{"compound": "tetragonal NbK2FrO4", "space_group": "I-42m", "method": "hybrid DFT (HSE06)", "calculated largest energy gap near the Fermi level [eV]": 5.144, "calculated gap between the highest occupied and lowest unoccupied levels [eV]": 5.144}
{"compound": "antifluorite disodium selenide", "system": "neutral H interstitial, 24-atom cell", "method": "evGW0@r²SCAN", "calculated largest energy gap near the Fermi level [eV]": 2.272, "calculated gap between the highest occupied and lowest unoccupied levels [eV]": 2.272}
{"compound": "orthorhombic Li3ClI2", "space_group": "Imm2", "system": "Te incorporated on the I sublattice, 1 in 10", "method": "PBE0", "calculated largest energy gap near the Fermi level [eV]": 2.901, "calculated gap between the highest occupied and lowest unoccupied levels [eV]": 2.378, "M_tot per cell [Bohr magnetons]": 1, "maximum atom-resolved spin moment [Bohr magnetons]": 0.486}
{"compound": "stannite CuZn2InS4", "space_group": "I-42m", "method": "DFT (LDA)", "calculated largest energy gap near the Fermi level [eV]": 0.617, "calculated gap between the highest occupied and lowest unoccupied levels [eV]": 0.617}